Computed values

Formula  Symmetry  Functional  Formation enthalpy [eV/atom]
CuAl2PN4  I-42m, No. 121  DFT-r2SCAN  -1.00
CsMnBr4  R-3, No. 148  r2SCAN+U  -1.30
NiWN2  P63/mmc, No. 194  DFT-r2SCAN  -0.32
BaFe2Cl8  I-4, No. 82  r2SCAN+rVV10  -1.65